Calculated properties

GGA-PBEsol predicts that the O_i (q = 0) defect in SnSi5Ge6 (space group P3m1) (36-atom cell, from the pure elements) (remark: doubtful) has a defect formation enthalpy ΔHf of -2.22 eV.

DFT-LDA gives the (0 0 1) surface plane of sellaite (MgF2) (4.5 Å film) an EA of 2.10 eV.

vdW-DF-C09 predicts that I substituting for Se in Pt2S2SeTe (space group Pm) (1 in 4) has an average DOS within approximately ±0.4 eV of the Fermi level of 0.321 states/eV per atom.

DFT-LDA gives a two-dimensional (2D) nanosheet of 1T-SnS2 (2 layers) a computed band gap Eg of 1.36 eV. Experiment gives SnS2 (P-3m1) a band gap of 2.27 eV (monolayer).

r2SCAN meta-GGA predicts that the Y_Sc defect in intermetallic Sc3Al (space group P6_3/mmc) (5.56% Y) has a unit-cell parameter a of 6.351 angstrom, a lattice constant c of 5.058 angstrom, an average bond length at the dopant site (12 nearest neighbors) of 3.195 angstrom and a change in average atomic volume of 1.444 %.

GGA-PBEsol predicts that the O_P defect (site 2 of 4) in B2Al3P4As (space group R3m) (1 in 16) (remark: doubtful) has an energy of substitution of -2.72 eV.

GGA-PBEsol gives the C_N defect (site 1 of 3) in Hf2Ti3N5 (hafnium titanium nitride) (space group C2/m) (1 in 15) a unit-cell parameter a of 10.15 angstrom, a lattice parameter b of 3.077 angstrom, a lattice constant c of 7.533 angstrom, an average bond length at the dopant site (6 nearest neighbors) of 2.146 angstrom and a change in average atomic volume of 0.386 %.

LAK gives ZrMoS4 (space group P-6m2) (remark: doubtful) an average DOS within approximately ±0.4 eV of the Fermi level of 0.152 states/eV per atom.